First-principles data

[DFT-PBEsol] Rb2KCrF6 [Fm-3m]: formation energy from the elements = -2.82 eV/atom
[PET-OMat-S (machine-learned potential)] Zn2Ge2As3P [No. 5]: formation energy from the elements = -0.17 eV/atom
[DFT (LDA)] Sn2Ge2Se3Te [No. 6]: formation energy from the elements = -0.25 eV/atom
[MACE-MPA-0 (machine-learned potential)] GaB3P4 [P-43m]: formation energy from the elements = -0.20 eV/atom